Sr2TiO4(001) deposited on ZnGa2Se4(100) by r2SCAN+rVV10 with HSE06 band edges => valence offset (film less substrate) 1.19 eV, conduction offset (film less substrate) 2.29 eV
Pmn21 Cu2CdGeS4(010) on R-3m NaN3(11-20) by r2SCAN+rVV10 with HSE06 band edges => valence offset (film less substrate) 1.17 eV, conduction offset (film less substrate) -2.37 eV
InAs(110) deposited on cubic CdSe(110), lattice match 2 by r2SCAN+rVV10 with dielectric-dependent hybrid r2SCAN band edges (remark: this method missed its lab check) => valence offset (film less substrate) 1.10 eV, conduction offset (film less substrate) -0.37 eV
MoSe2(0001) deposited on Mg4Ta2O9(0001) by r2SCAN+rVV10 with HSE06 band edges => valence offset (film less substrate) 0.93 eV, conduction offset (film less substrate) -3.55 eV